Calculated properties

Cu4As6N12O in I-43m, at 9 GPa by hybrid DFT (HSE06) => highest spin moment of any atom 0.550 μB
NpCl₃ in P6₃/m, uniaxially strained by +1% along [0001] by MS0 => highest spin moment of any atom 3.972 μB, strain energy E_s 0.299 meV per atom, σ (uniaxial, tension positive) 0.402 GPa